Within Boltzmann equation in r²SCAN+rVV10, tellurantimony (Sb2Te3) is found to have a share of the lattice thermal conductivity that is tunnelling between modes at 300 K by the Boltzmann equation in r2SCAN of 9.71 %, a ratio of the lattice thermal conductivity in r2SCAN with dispersion forces at 300 K in the best direction to that in the worst of 2.87, a lattice thermal conductivity in its worst direction at 300 K by the Boltzmann equation in r2SCAN of 0.71 W/(m K), a mean width of the phonons, as a share of their frequency, in r2SCAN with dispersion forces at 300 K of 3.2 % and a mean lattice thermal conductivity at 300 K by the Boltzmann equation in r2SCAN of 1.60 W/(m K). Measurements on it find a thermal conductivity of 2.4 W/(m K) (tetradymite, 298 K).
Within Boltzmann equation in r²SCAN, tetragonal Ga4GeSb2Te in I-42m, no. 121 is found to have a share of the lattice thermal conductivity that is tunnelling between modes at 300 K by the Boltzmann equation in r2SCAN of 0.77 %, a ratio of the best direction's lattice thermal conductivity to the worst's at 300 K by the Boltzmann equation in r2SCAN of 1.08, a lattice thermal conductivity in r2SCAN at 300 K in the worst direction of 12.4 W/(m K), a mean width of the phonons, as a share of their frequency, at 300 K by the Boltzmann equation in r2SCAN of 0.72 % and a mean lattice thermal conductivity at 300 K by the Boltzmann equation in r2SCAN of 13.07 W/(m K).